First-principles data

DFT-r2SCAN run on HgO (C2/c), Ag substitutional on Hg (AgHg), substituted fraction x = 1/18 finished: net μ_spin per cell = 1 Bohr magnetons, largest local magnetic moment (spin contribution) = 0.399 Bohr magnetons
rVV10 run on HfSn3S4Se4 (Cm) finished: bulk elastic modulus = 34 GPa
DFT-PBEsol run on Pb4SSe3 (P21/m), (001) surface, 12.1 Å film finished: VBM depth below vacuum = 4.41 eV
DFT-r2SCAN run on Nb4CoP (P4/mcc), As substituting for P, 1 in 4 finished: substitution energy = 0.91 eV
DFT-HSE06 run on RaPbTeO6 (P312), (11-20)-oriented surface, 8.3 Å thick film finished: average nearest-neighbor distance ⟨d_NN⟩ = 1.991 angstrom, film thickness (nucleus to nucleus) = 7.757 angstrom, shortest interatomic distance = 1.795 angstrom
BEEF-vdW run on TaMnPt2 (I4/mmm), (100)-oriented surface, 7.7 Å thick film finished: net spin moment = 0.78 μB/atom
DFT-PBEsol run on ScCu9Ga2 (C2/m), Cd substituting for Ga, 1 in 6 finished: substitution energy = 0.10 eV
optPBE-vdW run on ordered Zr0.6Ti0.4N (C2/m), W substitutional on Zr (WZr) (site 1 of 2), substituted fraction x = 1/15 (remark: doubtful: it includes the strain energy of another functional's geometry) finished: substitution energy = 3.58 eV
r2SCAN+SOC run on Hf4Bi5Sb3 (Fmm2) finished: enthalpy of formation = -0.17 eV/atom
AM05 run on dreyerite (BiVO4), Si substitutional on Bi (Si_Bi), substituted fraction x = 1/6 (remark: doubtful: it includes the strain energy of another functional's geometry) finished: substitution energy = 0.16 eV
DFT-PBEsol run on Co3NiAl4 (P4/mmm), Cu substitutional on Co (CuCo) (site 2 of 2), substituted fraction x = 1/12 finished: substitution energy = 0.83 eV
DFT-HSE06 run on NaTl2CrCl6 (P-3m1), (10-10)-oriented surface, 11.9 Å thick film finished: net spin moment = 0.30 μB/atom
N12-SX run on Ba2Sc2Au2Te3Se3 (Pm) (remark: doubtful: it includes the strain energy of another functional's geometry) finished: energy relative to the composition-weighted average of BaScAuTe3 and BaScAuSe3 in their P21/m forms = 55.23 meV per atom
DFT-HSE06 run on Ru3Ir (P-6m2) finished: density of states within about 0.4 eV of the Fermi energy = 0.620 states/eV per atom
DFT-r2SCAN run on Hf3NbCN2 (I4mm), (100)-oriented surface, 11.2 Å thick film finished: average nearest-neighbor distance ⟨d_NN⟩ = 2.191 angstrom, film thickness (nucleus to nucleus) = 9.264 angstrom, shortest interatomic distance = 2.129 angstrom
SevenNet-l3i5+D3(BJ) (machine-learned potential) run on Cr9Li2Si16 (P1), close pair finished: binding energy E_b of the defect pair (negative for attraction) = 0.346 eV
DFT-r2SCAN run on Ti4H3F5 (P-43m) (remark: doubtful: it includes the strain energy of another functional's geometry) finished: energy relative to the composition-weighted average of TiH2 and TiF2 in their Fm-3m forms = 437.3 meV per atom
r2SCAN+D3(BJ) run on VTe2H (R3m), Ti substitutional on vanadium (Ti_V), substituted fraction x = 1/13 finished: length of lattice vector a = 3.440 angstrom, c lattice constant = 21.66 angstrom, mean distance between the dopant and its 3 nearest neighbours = 2.099 angstrom, lattice volume change on a per-atom basis = -0.192 %
DFT-PBEsol run on TiMoPd6 (Pmm2), neutral Ti vacancy, 32-atom cell finished: density of states within about 0.4 eV of the Fermi energy = 0.712 states/eV per atom
N12 run on Hf2NiSi3 (Fmmm) finished: density of states within about 0.4 eV of the Fermi energy = 0.264 states/eV per atom
MACE-MPA-0 (machine-learned potential) run on Pd3Cu (P63/mmc), (0001)-oriented surface, 8.9 Å thick film finished: surface formation energy = 1.29 J m-2
r2SCAN+D4+SOC run on K2Na2SeTe (P4mm), Rb substitutional on Na (RbNa), substituted fraction x = 1/8 finished: substitution energy = 0.75 eV
DFT-r2SCAN run on TlInF3 (C2/m) finished: direction-averaged hole mass m_h (harmonic mean) = 1.744 mₑ
PET-OMat-S+D3(BJ) (machine-learned potential) run on BeCd2Zn5Te8 (R3m), neutral Te-site vacancy (VTe) (site 6 of 8), vs. pure elements, 48 atoms/cell finished: defect formation enthalpy ΔH_f = 3.40 eV